Computed values

According to PBEsol, the band of the O-H stretch of hydrogen-bonded OH bonded to Si (2 modes per cell) at the reacting site before the step Hf-O-H* + InMe3 → Hf-O-InMe2* + CH4 (earlier: HfCl4 binds at O-H and loses Cl as HCl, then H2O replaces the grafted group's Cl with OH, releasing HCl (three times)) on Q³ α-cristobalite SiO2(101) surface (4.9 SiOH nm⁻²) (cell area 1.6 nm²) (remark: not checked against measurements) has an infrared intensity (per cell, field normal to the surface) of 530 km/mol.

According to rev-vdW-DF2, the band of the antisymmetric deformation of CH3 bonded to two Si (mixed with the antisymmetric deformation of CH3 bonded to N; the higher in wavenumber of 2 such; one mode per cell) at the reacting site after the step SiMe3(NMe2) → SiMe3* + NMe2* on bare β-Si3N4(0001) (1.5 nm² cell) (remark: not checked against measurements; the product may have lower forms) has an infrared intensity (per cell, field normal to the surface) of 0.1 km/mol.

According to PBEsol, the band of the O-H stretch of hydrogen-bonded OH bonded to Ga and In (the lower in wavenumber of 2 such; one mode per cell) at the reacting site before the step O-H* + O-SiH2(NEt2)* → (O)2SiH2* + HNEt2 (earlier: SiH2(NEt2)2 binds at O-H and loses NEt2 as HNEt2) on a-InGaZnO4 with 6.9 surface OH sites per nm² (cell area 1.2 nm²) (remark: not checked against measurements; one small patch, and a learned potential made the glass) has an infrared intensity (per cell, field normal to the surface) of 280 km/mol.

According to r2SCAN+rVV10, the band of the symmetric Si-H stretch of SiH2 bonded to Cl and Ge (one mode per cell) at the reacting site after the step SiH3Cl(g) → SiH2Cl* + H* (at neighbouring atoms of two dimers in one row (bare Si and bare Ge)) on silicon (001) (clean, 2x1 reconstruction) (cell area 2.4 nm²) (remark: not checked against measurements; the product may have lower forms) has an infrared intensity (per cell, field normal to the surface) of 15 km/mol.

According to rev-vdW-DF2, the band of the bend of OH bonded to two Hf (one mode per cell) at the reacting site after the step O-MoF5* + H2O → O-MoF4(OH)* + HF (earlier: MoF6 binds at O-H and loses F as HF) on hydroxylated (-111)-oriented monoclinic HfO2 surface with 2.3 × 10¹⁴ terminal and 2.3 × 10¹⁴ bridging OH per cm² (cell area 1.3 nm²) (remark: not checked against measurements; other bonds also changed, which the equation doesn't show; the product may have lower forms) has an infrared intensity (per cell, field normal to the surface) of 5.8 km/mol.

According to rev-vdW-DF2, the band of the antisymmetric C-H stretch of CH2 bonded to C and Ru (2 modes per cell) at the reacting site after the step Ru(dmbd)(CO)3 → Ru(dmbd)(CO)2* + CO* (dmbd = 2,3-dimethylbutadiene) on bare Mo(110) (1.1 nm² cell) (remark: not checked against measurements; the product may have lower forms) has an infrared intensity (per cell, field normal to the surface) of 0.9 km/mol.

At the r2SCAN+rVV10 level, the band of the O-H stretch of OH bonded to two Al (the higher in wavenumber of 2 such; 2 modes per cell) at the reacting site before the step O-H* + Ru(EtCp)2 → O-Ru(EtCp)* + EtCpH on (0001)-oriented α-Al2O3 with a hydroxylated surface (15.3 bridging OH sites/nm²) (cell area 1.4 nm²) (remark: not checked against measurements) shows an infrared intensity (per cell, field normal to the surface) of 25 km/mol.